Simulation summary

We ran PBE on the (11-20) surface of IrNi3 [R-3m] (6.5 Å film) and found that its DOS within ~0.2 eV of E$_{F}$ is 1.809 states/eV per atom, its spin polarisation near the Fermi level is -42.11 % and its maximum spin magnetic moment on a single atom is 0.753 Bohr magnetons.
We ran PBE on the GeSiCSn(11-20) surface [No. 160] (slab thickness = 5.6 Å) and found that its DOS within ~0.2 eV of E$_{F}$ is 0.507 states/eV per atom.
When a film with its surfaces parallel to the (110) planes of RhAl (around 8 angstroms thick, outermost aluminum swapped out for zirconium) is calculated with PW91, the DOS within ~0.2 eV of E$_{F}$ is 0.606 states/eV per atom.
When hcp Ag [P63/mmc] is calculated with revPBE, the DOS within ~0.2 eV of E$_{F}$ is 0.280 states/eV per atom and the Fermi velocity averaged over the Fermi surface is 13.38 10⁵ m/s.
When the Fe$_{4}$Co(0 0 1) surface [No. 139] (slab thickness = 14.3 Å) is calculated with AM05, the DOS within ~0.2 eV of E$_{F}$ is 1.009 states/eV per atom, the spin polarisation near the Fermi level is -54.93 % and the maximum spin magnetic moment on a single atom is 3.076 Bohr magnetons.
When the Ag$_{2}$CuSb(1 0 0) surface [No. 31] (slab thickness = 9.2 Å) is calculated with WC, the DOS within ~0.2 eV of E$_{F}$ is 0.193 states/eV per atom.
We ran PBEsol on the Y$_{2}$AlSnSi$_{2}$(0 1 0) surface [No. 12] (slab thickness = 4.2 Å) and found that its DOS within ~0.2 eV of E$_{F}$ is 0.533 states/eV per atom.
When the Nb(1 1 1) surface [No. 229] (slab thickness = 6.7 Å) is calculated with PBEsol, the DOS within ~0.2 eV of E$_{F}$ is 1.031 states/eV per atom.